Simulation summary

We ran hybrid DFT (HSE06) on wurtzite SiGe (space group P63mc) (+3.6% shear strain between [11-20] and [0001]) and found that its mean distance to the nearest neighbour is 2.390 Å, its shortest distance from Si to its first shell of neighbours is 2.390 Å and its longest distance from Si to its first shell of neighbours is 2.416 Å.

When Mo3CrZrTa (space group R3m) is calculated with r2SCAN+rVV10 (remark: doubtful: the average over energy may be far from the value at the Fermi level itself, and can even change the other way), the density of states within about 0.2 eV of the Fermi level is 0.581 states/eV per atom.